Calculated properties

Within r2SCAN with HSE06 band edges, a N-on-Se antisite in hexagonal Hf<sub>2</sub>N<sub>2</sub>Se [P6<sub>3</sub>/mmc] (in the growth regime where the defect forms most readily) is found to have a defect formation energy at mid-gap of 2.29 eV.
Within r2SCAN+rVV10 with HSE06 band edges, a F dopant on a S site in orthorhombic ordered CdTe<sub>0.75</sub>S<sub>0.25</sub> [Pmn2<sub>1</sub>] (in the growth regime where the defect forms most readily) is found to have a defect formation energy at mid-gap of 0.90 eV.
A Si dopant on a Ga site in chalcopyrite AgGaTe<sub>2</sub> (in the growth regime where the defect forms most readily) was studied in r2SCAN+rVV10 with HSE06 band edges (remark: further charges may be stable), where its defect formation energy at mid-gap equals 0.62 eV.
A missing Te atom in tetragonal Ag<sub>2</sub>InGaTe<sub>4</sub> [I-4] (in the growth regime where the defect forms most readily) was studied in r2SCAN+rVV10 with HSE06 band edges, where its defect formation energy at mid-gap equals 1.90 eV.
A missing Mo atom in orthorhombic ordered W<sub>0.5</sub>Mo<sub>0.5</sub>Se<sub>2</sub> [Cmm2] (in the growth regime where the defect forms most readily) was studied in r2SCAN+rVV10 with HSE06 band edges (remark: further charges may be stable), where its defect formation energy at mid-gap equals 3.11 eV.
Sr on Ag's site in Ag2CdZn3Ga2S8 [P1] (site 1a at 0.49 0.32 0.52, in the growth that favours it most) was studied in r2SCAN with HSE06 band edges, where its defect formation energy at mid-gap equals 1.33 eV.
A N dopant on an O site in monoclinic SrGa<sub>2</sub>O<sub>4</sub> [P2<sub>1</sub>/c] (Wyckoff site 4e at 0.15, 0.24, 0.08, growth conditions giving the lowest defect formation energy) was studied in r2SCAN with HSE06 band edges, where its defect formation energy at mid-gap equals 2.29 eV.
Substitutional Co in c-Si (in the growth regime where the defect forms most readily) was studied in r2SCAN with HSE06 band edges, where its defect formation energy at mid-gap equals 3.06 eV.
A F dopant on a Te site in monoclinic InSiTe<sub>3</sub> [C2/m] (lattice site 8j, frac. coords. 0.24 0.17 0.74, grown under conditions where the defect forms most readily) was studied in r2SCAN+rVV10 with HSE06 band edges, where its defect formation energy at mid-gap equals 0.77 eV.
A Ga-on-In antisite in monoclinic InGa<sub>2</sub>Sb<sub>3</sub> [Cc] (in the growth regime where the defect forms most readily) was studied in r2SCAN+rVV10 with HSE06 band edges, where its defect formation energy at mid-gap equals 0.02 eV.
A Be dopant on a B site in trigonal BiB<sub>2</sub>O<sub>4</sub>F [P3<sub>2</sub>] (under growth conditions most conducive to the defect, on the 3a site at (0.02, 0.4, 0.45)) was studied in r2SCAN with HSE06 band edges (remark: further charges may be stable), where its defect formation energy at mid-gap equals -0.20 eV.
Within r2SCAN+rVV10 with HSE06 band edges, a F dopant on a Te site in monoclinic Rb<sub>2</sub>YScTe<sub>4</sub> [P2/m] (2m position, fractional coordinates 0.24, 0, 0.7, growth conditions minimizing the defect's E<sub>f</sub>) is found to have a defect formation energy at mid-gap of 0.55 eV.